Crystal & Space group & Functional & Formation enthalpy [eV/atom] & lab value \\
\hline
Ti2N2ICl & P2/c & r²SCAN+rVV10 & -1.64 & - \\
CuKCl2F & I4/mcm & r2SCAN & -1.69 & - \\
InNaPo2 & I-42d & PBE & -0.41 & - \\
PbSe & P4/nmm & PBE & -0.39 & PbSe (Fm-3m): formation enthalpy = -102.9 kJ/mol (298 K) \\